First-principles data

1. Sr8Bi4OF2 (I4/mmm): r2SCAN+rVV10 mean atoms-in-molecules (AIM) charge on Sr 1.43 e, mean atoms-in-molecules (AIM) charge on Bi -2.01 e, mean atoms-in-molecules (AIM) charge on O -1.55 e, mean atoms-in-molecules (AIM) charge on F -0.92 e